DFT results

| Crystal | Symmetry | Functional | Nearest neighbours (Tl–F) [Å] | Nearest neighbours (Cd–F) [Å] | Nearest neighbours (Na–F) [Å] |
|---|---|---|---|---|---|
| NaTlCdF₆ | P4₂nm | r2SCAN meta-GGA | 2.17 | 2.21 | 2.25 |